Simulation summary

Co2AlSi2 [P-3m1], dilute Sn solute
functional: r²SCAN
remark: it replaces Si; with a chemical potential of -0.2 eV for the replaced atom
impurity solution energy relative to its pure element: 1.49 eV

cubic SnCo₃B [Pm3̄m], (110)-oriented surface, terminated by half a layer of Co, with CoSnB beneath
functional: r²SCAN
site-projected magnetic moment of the outermost Co atoms: 1.69 μB

Sr3Ga2P4 [C2/c], (110) surface, ending in GaP over Sr, from the bulk band edges
functional: r²SCAN
E_vac − E_VBM: 3.73 eV

orthorhombic AgBa [Pnma], V_Ba×, Ba-rich conditions
functional: r²SCAN
unrelaxed defect formation energy: 1.85 eV
ΔM_tot: 0.0 μB

NaBH4 [P42/nmc], Si on B's site
functional: DD-RSH-CAM
remark: further charges may be stable
E(−/+) - E_VBM: 6.73 eV
E_CBM - E(−/+): 3.22 eV

orthorhombic TiSrO₃ [Imma], Cl_O, Wyckoff position 8g (0.25, 0.51, 0.25)
functional: HSE
remark: By its imaginary polar vibration the perfect crystal would distort at 0 K, and these numbers are for the undistorted form
E(0/+) - E_VBM: 3.38 eV
donor ionization energy (0/+): 0.00 eV

α-GaN, Sc_Ga–V_N pair
functional: r²SCAN
E(2+/3+) - E_VBM: -0.37 eV
E(+/2+) - E_VBM: -0.15 eV
E(0/+) - E_VBM: 2.04 eV
acceptor ionization energy (−/0): 2.50 eV

monoclinic BaAs₂ [Pc]
functional: r2SCAN+rVV10
As–As nearest-neighbor distance: 2.42 angstrom
minimum barium–arsenic bond distance d_min: 3.25 angstrom

monoclinic Al₇YN₈ [Cm], Al_N, crystallographic site 2a located at 0.7, 0, 0.01
functional: r2SCAN with HSE06 band edges
full width at half maximum of the emission band at 300 K for hole capture at charge 0: 0.51 eV

orthorhombic Si₂N₂O, carbon hopping between interstitial positions, charge state -2
functional: r²SCAN
remark: this method missed its lab check
diffusion barrier along [0 0 1]: 2.24 eV

rock-salt YTe [Fm-3m], (111) surface, ending in Te over Y
functional: r2SCAN+rVV10
work function φ: 4.92 eV

monoclinic C₇H₁₁MnN₂O₄P [P2₁]
functional: r2SCAN+rVV10
formation enthalpy: -0.59 eV per atom

CeTeCl [Pnma], (001) surface, ending in Cl over Ce, from the bulk band edges
functional: r2SCAN+rVV10
E_vac − E_VBM: 5.68 eV

orthorhombic Sn₂Ca₅As₆ [Pbam], (010)-oriented surface, Ca-terminated, with As beneath
functional: r2SCAN+rVV10
γ_surf: 0.80 J m-2

BaGe2As2 [P42mc], Ba vacancy, site 2a at 0 0 0
functional: r2SCAN+rVV10 with HSE06 band edges
acceptor ionization energy (−/0): 0.01 eV
E_CBM - E(−/0): 0.69 eV
E(2−/−) - E_VBM: 0.04 eV
E_CBM - E(2−/−): 0.66 eV

monoclinic Al₄SiO₈ [C2/m], P_Si
functional: r2SCAN with HSE06 band edges
ZPL (h⁺ capture at q = 0): 4.87 eV
structural relaxation energy after a defect of charge 0 captures a hole: 2.36 eV
mean phonon energy Eph for capture of a hole by the 0 charge state: 69 meV
Huang–Rhys factor (lower bound) for hole capture in the 0 charge state: 34.3
classical hole capture barrier from the configuration coordinate diagram (initial charge 0): 0.66 eV
luminescence peak if a centre of charge 0 captures a hole radiatively: 2.50 eV